According to r2SCAN with HSE06 band edges, a Nb dopant on a Mg site in ordered Mg0.5Zn0.5O in Pmc2_1 (ordered alloy, chemical potentials referenced to the elemental phases) (remark: an unsure finite-size correction; not checked against measurements) has a formation energy with Fermi level in mid gap of -0.14 eV and a most stable charge with Fermi level in mid gap of 3 e.

According to DFT-HSE06, Mo at an interstitial site in ordered Ga0.875Al0.125As in F-43m (ordered alloy, chemical potentials referenced to the elemental phases) (remark: a lower state may be missing; a hybrid suits this metal reservoir poorly; not checked against measurements) has a formation energy with Fermi level in mid gap of 3.31 eV, a most stable charge with Fermi level in mid gap of 1 e, a formation energy with Fermi level at valence band top (charge +2) of 2.21 eV, a formation energy with Fermi level at valence band top (charge +1) of 2.57 eV and a formation energy with Fermi level at valence band top (charge 0) of 3.42 eV.

At the r2SCAN with HSE06 band edges level, W at an interstitial site in ordered Mg0.125Zn0.875Se in F-43m (ordered alloy, chemical potentials referenced to the elemental phases) (remark: a lower state may be missing; not checked against measurements) shows a formation energy with Fermi level in mid gap of 5.13 eV and a most stable charge with Fermi level in mid gap of 2 e.

According to DFT-HSE06, a Pt dopant on a Mo site in rhombohedral MoS2 (using elemental reference phases for the atomic chemical potentials) (remark: a hybrid suits this metal reservoir poorly; not checked against measurements) has a formation energy with Fermi level in mid gap of 4.86 eV, a most stable charge with Fermi level in mid gap of -1 e, a formation energy with Fermi level at valence band top (charge 0) of 4.98 eV, a formation energy with Fermi level at valence band top (charge -1) of 5.51 eV and a formation energy with Fermi level at valence band top (charge -2) of 6.61 eV.

According to r2SCAN+rVV10 with HSE06 band edges, interstitial Si in BiSbTe3 in P2/m (an ordered alloy, with the pure elements as reservoirs) (remark: an unsure finite-size correction; a lower state may be missing; not checked against measurements) has a formation energy with Fermi level in mid gap of 1.62 eV and a most stable charge with Fermi level in mid gap of 4 e.

According to r2SCAN with HSE06 band edges, a Fe dopant on an Al site in ordered In0.5Al0.5P in P-4m2 (using elemental reference phases for the atomic chemical potentials) (remark: not checked against measurements) has a formation energy with Fermi level in mid gap of 1.99 eV and a most stable charge with Fermi level in mid gap of -1 e.

According to DFT-HSE06, interstitial Mn in gamma-InSe in R3m (with the pure elements as reservoirs) (remark: a lower state may be missing; a hybrid suits this metal reservoir poorly; not checked against measurements) has a formation energy with Fermi level in mid gap of -0.30 eV, a most stable charge with Fermi level in mid gap of 2 e, a formation energy with Fermi level at valence band top (charge +2) of -1.45 eV and a formation energy with Fermi level at valence band top (charge 0) of 0.73 eV.

At the DFT-HSE06 level, Na on Ga's site in GaAl3P4 in P-43m (an ordered alloy, with the pure elements as reservoirs) (remark: not checked against measurements) shows a formation energy with Fermi level in mid gap of 2.93 eV, a most stable charge with Fermi level in mid gap of -2 e, a formation energy with Fermi level at valence band top (charge 0) of 3.65 eV, a formation energy with Fermi level at valence band top (charge -1) of 4.27 eV and a formation energy with Fermi level at valence band top (charge -2) of 5.23 eV.

According to DFT-HSE06, a Br dopant on an As site in luzonite Ga0.75Al0.25As in P-43m (ordered alloy, chemical potentials referenced to the elemental phases) (remark: not checked against measurements) has a formation energy with Fermi level in mid gap of 1.25 eV, a most stable charge with Fermi level in mid gap of 2 e, a formation energy with Fermi level at valence band top (charge +2) of -0.43 eV and a formation energy with Fermi level at valence band top (charge 0) of 2.48 eV.

According to DFT-HSE06, a Co dopant on a Zr site in ordered Hf0.5Zr0.5O2 in P-1 (ordered alloy, chemical potentials referenced to the elemental phases) (remark: a hybrid suits this metal reservoir poorly; not checked against measurements) has a formation energy with Fermi level in mid gap of 7.37 eV, a most stable charge with Fermi level in mid gap of -2 e, a formation energy with Fermi level at valence band top (charge +1) of 9.28 eV, a formation energy with Fermi level at valence band top (charge 0) of 9.99 eV, a formation energy with Fermi level at valence band top (charge -1) of 10.71 eV and a formation energy with Fermi level at valence band top (charge -2) of 12.82 eV.

According to r2SCAN+rVV10 with HSE06 band edges, an Ir dopant on a Ge site in ordered GeSe0.75S0.25 in P-1 (chemically ordered alloy, 2i position bonded to 1 sulfur and 2 selenium atoms at 2.53 Å on average, referenced to the pure elemental phases) (remark: not checked against measurements) has a formation energy with Fermi level in mid gap of 1.02 eV and a most stable charge with Fermi level in mid gap of -1 e.

At the rev-vdW-DF2 with HSE06 band edges level, Be on Ge's site in cristobalite-like GeSe2 in I-42d (with the pure elements as reservoirs) (remark: not checked against measurements) shows a formation energy with Fermi level in mid gap of 0.19 eV and a most stable charge with Fermi level in mid gap of -2 e.